## Hf0.5Zr0.5O2:Sc (12.5 cat%) in the monoclinic P21/c phase with compensating V_O on 3.12% of sites, clamped to the polar phase's (001) plane at 0% biaxial strain, in its own lowest orientation, one quasi-random Hf14Zr14Sc4O62 cell
DFT-r2SCAN results
remark: not checked against measurements
mean static permittivity (at fixed strain): 18.1
static permittivity normal to the film (at fixed strain, with its long axis along the film's normal and its twofold axis in the film's plane): 16.0
mean optical permittivity: 4.62
lowest principal static permittivity (at fixed strain): 15.5
middle principal static permittivity (at fixed strain): 19.2
highest principal static permittivity (at fixed strain): 19.6

## polar orthorhombic (Pca21) HfO2 with Sc on 12.5% of the cation sites and compensating vacancies on 3.12% of the O sites, (111) film at +2% biaxial strain, one quasi-random Hf28Sc4O62 cell
DFT (LDA) results
remark: not checked against measurements
mean static permittivity (at fixed strain): 23.4
static permittivity normal to the film (at fixed strain): 22.6
mean optical permittivity: 5.07
static permittivity along the long axis a (at fixed strain): 20.7
static permittivity along b (at fixed strain): 23.8
static permittivity along the polar axis c (at fixed strain): 25.6